{"compound": "hydroxylated rutile SnO2(110), with 4.7 terminal OH and 4.7 bridging OH per nm²", "system": "O atom (in ClMoO2; bonded to Mo; accepting an H bond from O; one of 2 alike) of the adsorbed product of the step O-H* + MoO2Cl2 → O-MoO2Cl* + HCl, coverage 0.78 per nm²", "method": "r²SCAN ΔSCF on r²SCAN+rVV10 geometries", "remark": "not checked against measurements; the product may have lower forms", "O 1s binding energy shift relative to O bonded to Mo in gas-phase MoO2Cl2 [eV]": -2.42, "initial-state contribution to the oxygen 1s chemical shift from oxygen bonded to molybdenum in MoO2Cl2 vapour [eV]": -1.31, "final-state contribution to the O 1s core-level shift relative to O bonded to Mo in gas-phase MoO2Cl2 [eV]": -1.11}
{"compound": "amorphous InGaZnO4 of low density (4.75 g/cm³)", "system": "O atom (of a hydroxyl; neighbours Ga at 1.81 Å (which has 4 O), Zn at 1.96 Å (4 O); H at 1.034 Å; 1.03 Å from the defect) at interstitial H (charge +1; as a hydroxyl; nearest metals Ga at 2.2 Å, Zn at 2.3 Å, Zn at 2.4 Å, In at 3.1 Å and Ga at 3.1 Å), 1 eV broadening, energy scale calibrated to ZnO's measured peak", "method": "r²SCAN with half a core hole", "remark": "not checked against measurements; a learned potential made the glass; includes a lasting rearrangement of the glass", "oxygen K-edge photoabsorption cross section at peak 1 of 3 [Mb]": 1.10, "O K-edge XANES peak height (absolute cross section, 2nd of 3 peaks) [Mb]": 0.91, "oxygen K-edge X-ray absorption cross section at peak 3 of 3 [Mb]": 1.16}
{"compound": "oxygen–iridium neutral-atom pair in isolation", "system": "lowest electronic state found, positive if the Ir end is positive", "method": "scalar-relativistic r²SCAN", "dipole moment function μ(R) at R = 0.2 Å [D]": 0.06, "dipole moment function μ(R) at R = 0.25 Å [D]": -0.37, "dipole moment function μ(R) at R = 0.3 Å [D]": 0.06, "dipole moment function μ(R) at R = 0.35 Å [D]": 0.68, "dipole moment function μ(R) at R = 0.4 Å [D]": 0.33, "dipole moment function μ(R) at R = 0.45 Å [D]": -0.38}
{"compound": "bare non-crystalline Al2O3", "system": "surface O atom (bonded to H and 2 Al; donating an H bond to O; 0.2 Å below the adsorbate-free surface's top heavy atom) beside reacted H2O (split into OH (on Al) and H (on O)), coverage 0.90 per nm²", "method": "PBEsol ΔSCF on r²SCAN+rVV10 geometries", "remark": "one small patch, and a learned potential made the glass; other products may be lower", "O 1s XPS binding energy referred to the vacuum level of the surface before adsorption and calibrated to a single measured peak [eV]": 537.78, "O 1s chemical shift referenced to the substrate's own O 1s line [eV]": 0.89}
{"compound": "decomposition of adsorbed Ti(NH2)F4 to adsorbed TiF4 and adsorbed NH2 on N/Ti-terminated TiN(100)", "method": "optB88-vdW//rev-vdW-DF2", "remark": "this method puts whole depositions too far uphill", "reaction energy at infinite separation of the adsorbed species [eV]": 0.46}
{"compound": "bare (0001)-oriented cobalt surface", "system": "surface Co atom (bonded to 9 Co, and to C and Pt of the adsorbate; 0.2 Å above the adsorbate-free surface's top heavy atom; one of 2 alike) beside reacted Pt(MeCp)Me3 (split into C7H10Pt (on Co) and 2 × CH3 (on Co)), coverage 1.19 per nm²", "method": "RPBE ΔSCF on r²SCAN+rVV10 geometries", "remark": "its lab check passed, but had no case like this; other products may be lower; about the mean of a spin-split line", "Co 2p3/2 chemical shift referenced to the substrate's own Co 2p3/2 line [eV]": -0.16}
{"compound": "N-adsorbed Ge(100) (θ = 1.6 N/nm², clean starting surface: p(2×2), buckled dimers)", "system": "1.28 nm² cell", "method": "HSE06//r²SCAN+rVV10", "remark": "a rebuilt layer, which a real surface needn't reach; r2SCAN+rVV10 missed its lab check on level shifts", "valence band maximum of the slab's upper half relative to vacuum [eV]": -5.09, "E_CBM − E_vac for the slab's top half [eV]": -4.04}
{"compound": "amorphous In-Ga-Zn oxide (In:Ga:Zn = 4:2:3)", "system": "O atom (bonded to 1 In and 2 Zn; 2.69 Å from the defect) at an O vacancy (charge +2; the missing O was bonded to 2 In and 2 Zn; nearest metals In at 2.2 Å, Zn at 2.3 Å, Zn at 2.4 Å, In at 2.5 Å and In at 3.4 Å)", "method": "r2SCAN", "remark": "not checked against measurements; a learned potential made the glass; without the cell's charged background, about 0.2 eV higher per unit of positive charge; with the core hole its sign may differ", "initial-state chemical shift of the O 1s binding energy from its mean in the defect-free film [eV]": -0.26, "initial-state O 1s core-level binding energy shift relative to the same atom in the defect-free structure [eV]": 0.33}
{"compound": "gaseous HfO(OH)⁺", "system": "singlet, cation of: hydroxooxohafnium", "method": "ωB97X-D3(BJ)", "zero-point energy correction [eV]": 0.437}
{"compound": "beta-trisilicon tetranitride", "system": "Se-for-N substitution (Se(N)), on the N site with 3 Si neighbours at a mean 1.73 Å, net spin 0 μB at charge +1 and 1 μB at charge 0, in a metastable form at charge +1", "method": "HISS + one-dimensional multiphonon theory with HSE06 coupling", "remark": "one charge is never the lowest (negative U); one vibration describes it poorly; such values missed their lab check badly, and real capture can be far faster", "hole trapping cross-section at 300 K, direct multiphonon mechanism, trap charge 0 before capture [cm²]": 7.5e-22}
{"compound": "ordered Hf0.5Zr0.5O2", "space_group": "P21", "system": "Si-for-O substitution (Si(O)), an ordered alloy, on the 2a site with 2 Zr + 1 Hf + 1 O neighbours at a mean 2.21 Å", "method": "G₀W₀@r²SCAN + r²SCAN relaxation energies", "remark": "a charge may not be stable; the host's gap may be too narrow; not converged with the cell's size; not checked against measurements", "(+2/+1) double donor level above the valence band [eV]": 4.00, "(+1/0) donor level above the valence band [eV]": 3.99}
{"compound": "gas-phase reaction Li(dmamp) → Li + dmamp", "system": "dmamp: 1-dimethylamino-2-methyl-2-propoxo", "method": "a collision-limit estimate on PBE0-D3(BJ)", "remark": "not checked against measurements", "upper bound on log10(k∞/s⁻¹) at 200 °C": -24.6, "upper bound on log10(k∞/s⁻¹) at 300 °C": -17.3, "upper bound on log10(k∞/s⁻¹) at 400 °C": -12.2}
{"compound": "OH-terminated α-quartz SiO2(0001) with 9.7 OH nm⁻² as geminal silanols", "system": "N atom (in C12H31N4W; bonded to 2 C and W) of reacted W(NtBu)2(NMe2)2 (turned into C12H31N4W (with H from the slab, on O)), coverage 0.70 per nm²", "method": "r²SCAN+rVV10", "remark": "other products may be lower", "N–C bond length [Å]": 1.45, "N–W bond length [Å]": 1.99, "vertical distance above the highest heavy atom of the adsorbate-free surface [Å]": 2.2}
{"compound": "gas-phase reaction TiCp2(OiPr)2 → TiCp2(OH)(OiPr) + propene", "method": "r²SCAN-D4//PBE0-D3(BJ)", "remark": "not checked against measurements", "molar enthalpy of reaction, Δ_rH_m, at 298 K [kJ mol⁻¹]": 70.5}
{"compound": "O(2×2)/Ru(0001) surface with hcp-site O at 1/4 ML coverage", "system": "reacted PH3 (split into PH2 (on Ru) and H (on Ru)), coverage 0.99 per nm²", "method": "r²SCAN on r²SCAN+rVV10 geometries", "remark": "other products may be lower", "work function with the adsorbate present [eV]": 4.88}
{"compound": "ZnO in its bulk form", "space_group": "P63mc", "system": "etch reaction ZnO(s) + 2 HCl(g) + PEt3(g) → ZnCl2(PEt3)(g) + H2O(g)", "method": "HSE06-D3(BJ)//r²SCAN+rVV10", "remark": "only r2SCAN+rVV10 has a lab check's verdict", "overall reaction energy per atom removed [eV]": -1.29}
{"compound": "sinoite (disilicon dinitride oxide)", "system": "F–vacancy complex (F(O)–V(N)), charge +1, spin 1/2, about C1 symmetry", "method": "DD-PBE0 on HSE06 geometries", "remark": "this charge is never the stable one", "integrated spin density summed over all F sites [electrons]": 0.02, "integrated spin density summed over all N sites [electrons]": 0.19, "integrated spin density summed over all O sites [electrons]": 0.08, "integrated spin density summed over all Si sites [electrons]": 0.72}
{"compound": "Pd3Se2Tl2", "space_group": "R-3m", "system": "r2SCAN structure", "method": "PBEsol + Boltzmann transport with a constant relaxation time", "remark": "the same calculation in r2SCAN missed its lab check on Hall coefficients for a constant mean free path", "normal Hall coefficient at 295 K (low field along a, negative for n-type conduction) [×10⁻¹⁰ m³/C]": -0.065, "low-field ordinary R_H (295 K, H ∥ c) [×10⁻¹⁰ m³/C]": 0.284, "direction-averaged initial slope dρ_H/dB of the ordinary Hall resistivity at 295 K (negative if electron-like) [×10⁻¹⁰ m³/C]": 0.052}
{"compound": "Co at the Σ13 (510)[001] symmetric tilt grain boundary in fcc Cu", "system": "substituting for Cu, 3.07 solute atoms per nm²", "method": "r²SCAN + Landauer transport", "remark": "this method missed its lab check on pure metals' clean boundaries; the functionals differ widely on the added resistance; what a magnetic solute adds depends strongly on the functional; may not be converged", "solute contribution to the specific grain boundary resistance [fΩ m²]": 0.022, "area-specific resistance [fΩ m²]": 0.134, "mean reflection coefficient for electrons [%]": 13.2, "Landauer conductance divided by cross-sectional area [×10¹⁵ S/m²]": 0.9806}
{"compound": "dissociation step CHNH(ad) → CH(ad) + NH(ad) on β-Mo2N(001) with mixed Mo/N termination", "method": "harmonic transition-state theory on RPBE//rev-vdW-DF2", "log₁₀ of the forward rate constant k_f (s⁻¹) at 200 °C": -2.3, "log₁₀ of the forward rate constant k_f (s⁻¹) at 300 °C": 0.5, "log₁₀ of the forward rate constant k_f (s⁻¹) at 400 °C": 2.4, "log₁₀(k_−1/s⁻¹), reverse step, per site with θ = 1 for each reacting adsorbate, T = 300 °C": -7.6}
{"compound": "bare W(110) versus amorphous Si3N4 with 4.3 NH2 and 4.3 NH per nm²", "system": "initial uptake of MoO2Cl2 after the inhibitor dichlorodimethylsilane (100 Pa; a full layer wherever it stays), precursor at 10 Pa", "method": "transition-state theory on r²SCAN+rVV10 (no better than guessing on published processes)", "remark": "this method missed its lab check on sticking probabilities; first steps on ideal surfaces, not a film's selectivity; one patch of a glass that a learned potential made; the slab has a lower form; this approach missed its lab check on selectivity; uptake on W(110) may be too high", "log10[uptake rate on W(110) / uptake rate on Si3N4] at 250 °C": 10.1, "log10[uptake rate on W(110) / uptake rate on Si3N4] at 400 °C": 9.1, "log10[uptake rate on W(110) / uptake rate on Si3N4] at 550 °C": 8.4}
{"compound": "a-In–Ga–Zn–O with cation ratio In:Ga:Zn = 2:1:2", "system": "O atom (bonded to 3 In and 1 Zn; 3.08 Å from the defect) at an O vacancy (charge +2; the missing O was bonded to 2 In and 1 Zn; nearest metals In at 2.3 Å, In at 2.4 Å, Zn at 2.8 Å, In at 2.8 Å and In at 3.1 Å)", "method": "r2SCAN", "remark": "such values missed their lab check; a learned potential made the glass; the sign means little, as η is near 1", "NQCC C_Q for ¹⁷O [MHz]": -1.99, "EFG asymmetry parameter η": 0.99}
{"compound": "amorphous InGaO_x (In/Ga = 2/1)", "system": "O atom (bonded to 3 In; 2.56 Å from the defect) at an O vacancy holding two H (charge +2; as one H on metal and a hydroxyl; the missing O was bonded to 4 In; nearest metals In at 2.1 Å, In at 2.2 Å, In at 2.3 Å, In at 2.6 Å and In at 3.6 Å)", "method": "r2SCAN", "remark": "not checked against measurements; a learned potential made the glass; without the cell's charged background, about 0.2 eV higher per unit of positive charge; with the core hole its sign may differ", "initial-state chemical shift of the O 1s binding energy from its mean in the defect-free film [eV]": 0.05, "initial-state O 1s core-level binding energy shift relative to the same atom in the defect-free structure [eV]": 0.30}
{"compound": "a-In–Ga–Zn–O with cation ratio In:Ga:Zn = 3:1:1", "system": "14 Zn atoms, defect-free, quenched sample 4", "method": "r2SCAN", "remark": "such values missed their lab check; a learned potential made the glass", "average absolute nuclear quadrupole coupling constant C_Q of ⁶⁷Zn across all sites [MHz]": 19.4, "mean abs(C_Q) of ⁶⁷Zn (10 sites, Zn–O CN = 4) [MHz]": 20.0, "mean abs(C_Q) of ⁶⁷Zn (4 sites, Zn–O CN = 5) [MHz]": 17.8}
{"compound": "amorphous GaZnO_x (Ga/Zn = 5/1)", "system": "Ga atom (bonded to 4 O at 1.82 to 1.90 Å), defect-free, quenched sample 2", "method": "r2SCAN", "remark": "such values missed their lab check; a learned potential made the glass", "⁷¹Ga QCC (C_Q) [MHz]": -23.0, "EFG asymmetry parameter η": 0.87}
{"compound": "clean GaN(11-20)", "system": "reaction H2O(g) → OH* + H* (dissociative adsorption; OH goes to the Ga atom and H to the N atom) at two bonded surface atoms (bare Ga and bare N), 1.14 nm² cell", "method": "HSE06-D3(BJ)//r²SCAN+rVV10", "remark": "r2SCAN+rVV10 missed its lab check on barriers", "transition-state energy relative to the adsorbed state [eV]": 1.11, "transition state energy with respect to the isolated reactants [eV]": -0.40, "reverse reaction barrier [eV]": 1.25}
{"compound": "yttrium–thallium neutral-atom pair in isolation", "system": "lowest electronic state found, relative to the separate atoms", "method": "scalar-relativistic MP2", "remark": "not checked against measurements; lacks spin-orbit coupling, which matters here", "energy relative to the separated atoms at R = 1.1 Å [eV]": 179.8, "energy relative to the separated atoms at R = 1.2 Å [eV]": 119.5, "energy relative to the separated atoms at R = 1.3 Å [eV]": 80.82, "energy relative to the separated atoms at R = 1.4 Å [eV]": 55.31, "energy relative to the separated atoms at R = 1.5 Å [eV]": 38.13, "energy relative to the separated atoms at R = 1.6 Å [eV]": 26.36}
{"compound": "K interstitial in a-Si3N4", "system": "charge +1, mean over cells", "method": "DD-PBE0 on r²SCAN geometries", "remark": "not checked against measurements; a learned potential made the glass; a saddle is unconfirmed; the guest binds to a flaw of the glass in some cells; a lower path may be missing", "diffusion barrier for 10 Å of travel starting at the global-minimum site [eV]": 5.42}
{"compound": "gas-phase dissociation ZnCl(OEt) → Zn(OEt) + Cl", "method": "B2GP-PLYP-D3(BJ)//ωB97X-D3(BJ)", "remark": "not checked against measurements", "energy required to break the bond at T = 0 K [eV]": 4.42}
{"compound": "lone K adatom on a suspended 1T-PtSe2 sheet, one layer thick, with a single Pt vacancy", "method": "RPBE on r²SCAN+rVV10 geometries", "remark": "the same calculation in r2SCAN+rVV10 missed its lab check; the highest hop lies on one face, not in the crossing", "saddle-point energy for permeation relative to the free atom [eV]": -0.76, "transition-state energy for passing through the sheet, relative to an adatom on the pristine sheet [eV]": 0.68}
{"compound": "molybdenum–mercury neutral-atom pair in isolation", "system": "lowest electronic state found, relative to the separate atoms", "method": "scalar-relativistic PBE0", "remark": "not checked against measurements", "energy relative to the separated atoms at R = 2.6 Å [eV]": 0.022, "energy relative to the separated atoms at R = 2.8 Å [eV]": -0.196}
{"compound": "net reaction RhH(PF3)4 + 1/3 CH3CH2I → Rh + 4 PF3 + 1/6 I2 + 2/3 CH4 (solid Rh, all other species gaseous)", "method": "ωB97M(2) with measured sublimation enthalpies", "remark": "the same calculation in ωB97M-V missed its lab check", "enthalpy change of the reaction at 298 K [eV]": 1.74}